Simulation summary

RhCl(PF3)2* dissociation into RhCl(PF3)* and PF3* on Al-precovered Rh(211) (5.6 Al/nm²) (supercell area of 1.78 nm²) was studied in harmonic transition-state theory on r2SCAN+rVV10//rev-vdW-DF2 (remark: the same calculation in rev-vdW-DF2 missed its lab check on clean surfaces' barriers; an adsorbed state may be short-lived; it may split as it lands; the slab's lower magnetic state isn't used; may be too fast, as any rise to the separated fragments isn't counted), where its decadic logarithm of the forward rate coefficient in s⁻¹ at 200 °C equals 7.8, its decadic logarithm of the forward rate coefficient in s⁻¹ at 300 °C equals 8.7 and its decadic logarithm of the forward rate coefficient in s⁻¹ at 400 °C equals 9.3. Within harmonic transition-state theory on r2SCAN+rVV10//rev-vdW-DF2, the reaction Mo(C2H5)Cp2Cl* → Mo(C2H4)Cp2Cl* + H* on Mo(110) (remark: the same calculation in rev-vdW-DF2 missed its lab check on barriers; an adsorbate's ring lies on the surface, and has nearly left its metal; the barrier may be far too high, as the path may not begin at the reactant's lowest pose) is found to have a decadic logarithm of the forward rate coefficient in s⁻¹ at 200 °C of 9.1, a decadic logarithm of the forward rate coefficient in s⁻¹ at 300 °C of 9.8, a decadic logarithm of the forward rate coefficient in s⁻¹ at 400 °C of 10.3 and a log10 of the backward rate constant in site⁻¹ s⁻¹ at 300 °C and unit coverages of -2.3. Within harmonic transition-state theory on r2SCAN+rVV10//rev-vdW-DF2, the reaction Ru(CH2CHCHCH2)(PhEt)* → Ru(CH2CHCHCH2)* + PhEt* on Ru(10-15) precovered with 5.9 NH per nm² (1.69 nm² cell, PhEt: ethylbenzene) (remark: the same calculation in rev-vdW-DF2 missed its lab check on clean surfaces' barriers; the layer rearranges into a higher form than its reference, and a lower one may exist; the barrier may be far too high, as the path may not begin at the reactant's lowest pose; the search may have missed a lower arrangement of the layer; may be too fast, as any rise to the separated fragments isn't counted) is found to have a decadic logarithm of the forward rate coefficient in s⁻¹ at 200 °C of 1.9, a decadic logarithm of the forward rate coefficient in s⁻¹ at 300 °C of 3.8 and a decadic logarithm of the forward rate coefficient in s⁻¹ at 400 °C of 5.2. the dissociation of adsorbed Al(CH3CH(CH2)CH3) into adsorbed Al and adsorbed CH3CH(CH2)CH3 on the Al-terminated NiAl(100) surface was studied in harmonic transition-state theory on RPBE//rev-vdW-DF2 (remark: the barrier may be too low, as DFT didn't follow the whole path), where its decadic logarithm of the forward rate coefficient in s⁻¹ at 200 °C equals 1.0, its decadic logarithm of the forward rate coefficient in s⁻¹ at 300 °C equals 3.0, its decadic logarithm of the forward rate coefficient in s⁻¹ at 400 °C equals 4.4 and its log10 of the backward rate constant in site⁻¹ s⁻¹ at 300 °C and unit coverages equals 3.4. the reaction Ru(C6H6)(chd)* → Ru(cyclo[CCHCHCHCHCH])(chd)* + H* on Al-terminated RuAl(100) precovered with 16.1 H per nm² (1.61 nm² cell, chd: 1,3-cyclohexadiene) was studied in harmonic transition-state theory on rev-vdW-DF2 (remark: this method missed its lab check on clean surfaces' barriers; the barrier may be too high, as the path starts above the reactants' lowest state; may be too fast, as any rise to the separated fragments isn't counted), where its decadic logarithm of the forward rate coefficient in s⁻¹ at 200 °C equals -1.5, its decadic logarithm of the forward rate coefficient in s⁻¹ at 300 °C equals 1.1 and its decadic logarithm of the forward rate coefficient in s⁻¹ at 400 °C equals 2.9. Cl transfer to the surface (WO2Cl2* → WO2Cl* + Cl*) on the Si-terminated (112) slab of tetragonal WSi2 with a preadsorbed O layer of 12.9 atoms nm⁻² (supercell area of 1.24 nm²) was studied in harmonic transition-state theory on r2SCAN+rVV10//rev-vdW-DF2 (remark: the same calculation in rev-vdW-DF2 missed its lab check on clean surfaces' barriers; the surface itself rearranges; an adsorbed state may be short-lived; it may split as it lands; may include a further rebuilding of the surface), where its decadic logarithm of the forward rate coefficient in s⁻¹ at 200 °C equals 0.4, its decadic logarithm of the forward rate coefficient in s⁻¹ at 300 °C equals 2.4 and its decadic logarithm of the forward rate coefficient in s⁻¹ at 400 °C equals 3.8. the splitting of surface-bound SiH3Cl into surface-bound SiH3 and one chlorine adatom on the Si termination of C54-TiSi2(111) precovered with CH3 at an areal density of 10.3 nm⁻² (supercell area of 1.36 nm²) was studied in harmonic transition-state theory on r2SCAN+rVV10//rev-vdW-DF2 (remark: the same calculation in rev-vdW-DF2 missed its lab check on clean surfaces' barriers; the surface itself rearranges; the layer rearranges into a lower form than its reference; the layer has a lower arrangement that the search missed; counts from the reactant's rearranged layer; the top may be too high, as its layer is in a higher form than the reactant's; may include a further rebuilding of the surface; the barrier may be too low, as DFT didn't follow the whole path), where its decadic logarithm of the forward rate coefficient in s⁻¹ at 200 °C equals -15.2, its decadic logarithm of the forward rate coefficient in s⁻¹ at 300 °C equals -10.8 and its decadic logarithm of the forward rate coefficient in s⁻¹ at 400 °C equals -7.7. Within harmonic transition-state theory on r2SCAN+rVV10//rev-vdW-DF2, the reaction Al(hfac)Cl2* → AlCl2* + hfac* on Al/Cu-terminated η2-CuAl(001) (axes b < c < a) (hfac: hexafluoroacetylacetonate) (remark: the same calculation in rev-vdW-DF2 missed its lab check on barriers) is found to have a decadic logarithm of the forward rate coefficient in s⁻¹ at 200 °C of -3.7, a decadic logarithm of the forward rate coefficient in s⁻¹ at 300 °C of -0.7, a decadic logarithm of the forward rate coefficient in s⁻¹ at 400 °C of 1.5, a log10 of the backward rate constant in site⁻¹ s⁻¹ at 300 °C and unit coverages of 6.9 and a log10 of the reactive sticking coefficient at 300 °C of 0.0. Within harmonic transition-state theory on RPBE//rev-vdW-DF2, the fragmentation SiH3OCH3(a) → CH3O(a) + SiH3(a) on (210)-oriented HfSi with silicon termination (axis convention b < c < a) is found to have a decadic logarithm of the forward rate coefficient in s⁻¹ at 200 °C of 9.9, a decadic logarithm of the forward rate coefficient in s⁻¹ at 300 °C of 10.3, a decadic logarithm of the forward rate coefficient in s⁻¹ at 400 °C of 10.7, a log10 of the backward rate constant in site⁻¹ s⁻¹ at 300 °C and unit coverages of 6.4 and a log10 of the reactive sticking coefficient at 300 °C of -1.2. the reaction SiCl2SiCl3* → SiCl3* + SiCl2* on Si/Ti-terminated Ti5Si3(0001) was studied in harmonic transition-state theory on rev-vdW-DF2 (remark: this method missed its lab check on barriers; the program warned about an electronic state), where its decadic logarithm of the forward rate coefficient in s⁻¹ at 200 °C equals 8.8, its decadic logarithm of the forward rate coefficient in s⁻¹ at 300 °C equals 9.5, its decadic logarithm of the forward rate coefficient in s⁻¹ at 400 °C equals 9.9 and its log10 of the backward rate constant in site⁻¹ s⁻¹ at 300 °C and unit coverages equals -8.8. the dissociation of adsorbed SiH3N(CH3)2 into adsorbed SiH2N(CH3)2 and H on PF3-precovered Co/Si-terminated CoSi(100) (4.3 PF3/nm²) (supercell area of 1.17 nm²) was studied in harmonic transition-state theory on RPBE//rev-vdW-DF2 (remark: an adsorbed state may be short-lived; may be too fast, as any rise to the separated fragments isn't counted), where its decadic logarithm of the forward rate coefficient in s⁻¹ at 200 °C equals 9.4, its decadic logarithm of the forward rate coefficient in s⁻¹ at 300 °C equals 9.8 and its decadic logarithm of the forward rate coefficient in s⁻¹ at 400 °C equals 10.1. the reaction Ir(cod)(Cp)* + O* → Ir(cyclo[CCHCHCHCH])(cod)* + OH* on Ir(100) (cod: 1,5-cyclooctadiene) was studied in harmonic transition-state theory on rev-vdW-DF2 (remark: this method missed its lab check on barriers; a lower minimum lies just before the saddle), where its log10 of the forward reaction rate per site in s⁻¹ at unit coverages and 200 °C equals 9.4, its log10 of the forward reaction rate per site in s⁻¹ at unit coverages and 300 °C equals 9.9 and its log10 of the forward reaction rate per site in s⁻¹ at unit coverages and 400 °C equals 10.3. the reaction Al(C2H5)2(Cp)* → Al(C2H5)2* + (Cp)* on Al-terminated D023-ZrAl3(110) was studied in harmonic transition-state theory on RPBE//rev-vdW-DF2 (remark: a reactant or product has no intact minimum; the reactant is unbound in this method, so this means little), where its decadic logarithm of the forward rate coefficient in s⁻¹ at 200 °C equals 11.0, its decadic logarithm of the forward rate coefficient in s⁻¹ at 300 °C equals 11.4 and its decadic logarithm of the forward rate coefficient in s⁻¹ at 400 °C equals 11.7. TaF* dissociation to Ta* + F* on Si-terminated TaSi2(10-12) at a preadsorbed Cl density of 3.9 nm⁻² (supercell area of 1.53 nm²) was studied in harmonic transition-state theory on RPBE//rev-vdW-DF2, where its decadic logarithm of the forward rate coefficient in s⁻¹ at 200 °C equals -1.2, its decadic logarithm of the forward rate coefficient in s⁻¹ at 300 °C equals 1.2 and its decadic logarithm of the forward rate coefficient in s⁻¹ at 400 °C equals 2.8. the reaction SiCH3* → CH3* + Si* on Co/Si-terminated CoSi2(110) was studied in harmonic transition-state theory on r2SCAN+rVV10//rev-vdW-DF2 (remark: the same calculation in rev-vdW-DF2 missed its lab check on barriers), where its decadic logarithm of the forward rate coefficient in s⁻¹ at 200 °C equals -7.2, its decadic logarithm of the forward rate coefficient in s⁻¹ at 300 °C equals -3.8, its decadic logarithm of the forward rate coefficient in s⁻¹ at 400 °C equals -1.3 and its log10 of the backward rate constant in site⁻¹ s⁻¹ at 300 °C and unit coverages equals 3.6. the reaction Al(N(CH3)2)(hfac)* → Al(N(CH3)2)* + hfac* on Al/Cu-terminated θ-CuAl2(101) (hfac: hexafluoroacetylacetonate) was studied in harmonic transition-state theory on rev-vdW-DF2 (remark: this method missed its lab check on barriers; the surface itself rearranges; a much lower path may exist; DFT didn't follow the whole path), where its decadic logarithm of the forward rate coefficient in s⁻¹ at 200 °C equals -3.1, its decadic logarithm of the forward rate coefficient in s⁻¹ at 300 °C equals 0.0, its decadic logarithm of the forward rate coefficient in s⁻¹ at 400 °C equals 2.1 and its log10 of the backward rate constant in site⁻¹ s⁻¹ at 300 °C and unit coverages equals 9.2. the reaction Al(Me-amd)(CH3)* → Al(CH3)* + Me-amd* on Al-terminated Ni2Al3(10-11) (Me-amd: N,N'-dimethylacetamidinate) was studied in harmonic transition-state theory on RPBE//rev-vdW-DF2, where its decadic logarithm of the forward rate coefficient in s⁻¹ at 200 °C equals 7.5, its decadic logarithm of the forward rate coefficient in s⁻¹ at 300 °C equals 8.6, its decadic logarithm of the forward rate coefficient in s⁻¹ at 400 °C equals 9.4 and its log10 of the backward rate constant in site⁻¹ s⁻¹ at 300 °C and unit coverages equals 2.6. Within harmonic transition-state theory on optB88-vdW//rev-vdW-DF2, the reaction Si3H8* → SiH3SiH2SiH2* + H* on Si-terminated Mo3Si(110) precovered with 3.7 N(CH3)2 per nm² (1.35 nm² cell) (remark: the same calculation in rev-vdW-DF2 missed its lab check on clean surfaces' barriers; the layer rearranges into a higher form than its reference, and a lower one may exist; an adsorbate has partly split; the search may have missed a lower arrangement of the layer) is found to have a decadic logarithm of the forward rate coefficient in s⁻¹ at 200 °C of 9.6, a decadic logarithm of the forward rate coefficient in s⁻¹ at 300 °C of 10.1 and a decadic logarithm of the forward rate coefficient in s⁻¹ at 400 °C of 10.5. SiF2CH3* → SiFCH3* + F* on the Mo/Si-terminated (110) surface of tetragonal MoSi2 was studied in harmonic transition-state theory on RPBE//rev-vdW-DF2, where its decadic logarithm of the forward rate coefficient in s⁻¹ at 200 °C equals 5.3, its decadic logarithm of the forward rate coefficient in s⁻¹ at 300 °C equals 6.6, its decadic logarithm of the forward rate coefficient in s⁻¹ at 400 °C equals 7.6 and its log10 of the backward rate constant in site⁻¹ s⁻¹ at 300 °C and unit coverages equals 11.2. Within harmonic transition-state theory on optB88-vdW//rev-vdW-DF2, the reaction CH3CH(CH3)N* → CH3C(CH3)N* + H* on Ni/Si-terminated NiSi(010) (axes b < a < c) (remark: the same calculation in rev-vdW-DF2 missed its lab check on barriers) is found to have a decadic logarithm of the forward rate coefficient in s⁻¹ at 200 °C of 3.6, a decadic logarithm of the forward rate coefficient in s⁻¹ at 300 °C of 5.2, a decadic logarithm of the forward rate coefficient in s⁻¹ at 400 °C of 6.4 and a log10 of the backward rate constant in site⁻¹ s⁻¹ at 300 °C and unit coverages of 4.9. the reaction Rh(CH2CHCH2)(CO)2* → Rh(CO)2* + CH2CHCH2* on Si-terminated MnP-type RhSi(011) (axes b < a < c) precovered with 7.6 Cl per nm² (1.58 nm² cell) was studied in harmonic transition-state theory on optB88-vdW//rev-vdW-DF2 (remark: the same calculation in rev-vdW-DF2 missed its lab check on clean surfaces' barriers; the layer rearranges into a higher form than its reference, and a lower one may exist; the barrier may be too high, as the path starts above the reactants' lowest state; may be too fast, as any rise to the separated fragments isn't counted), where its decadic logarithm of the forward rate coefficient in s⁻¹ at 200 °C equals 7.5, its decadic logarithm of the forward rate coefficient in s⁻¹ at 300 °C equals 8.7 and its decadic logarithm of the forward rate coefficient in s⁻¹ at 400 °C equals 9.5. Within harmonic transition-state theory on r2SCAN+rVV10//rev-vdW-DF2, the reaction Hf(CH3)(NH2)Cp2* → Hf(CH3)Cp2* + NH2* on Hf/N-terminated HfN(100) (remark: the same calculation in rev-vdW-DF2 missed its lab check on barriers) is found to have a decadic logarithm of the forward rate coefficient in s⁻¹ at 200 °C of 4.6, a decadic logarithm of the forward rate coefficient in s⁻¹ at 300 °C of 6.1, a decadic logarithm of the forward rate coefficient in s⁻¹ at 400 °C of 7.2 and a log10 of the backward rate constant in site⁻¹ s⁻¹ at 300 °C and unit coverages of 9.9.